optPBE-vdW predicts that PtFeCo6 in Cmmm has a formation energy from the elements of 0.00 eV per atom.

HSE gives Pb4Nb2O9 in P63/m a formation energy from the elements of -1.89 eV per atom.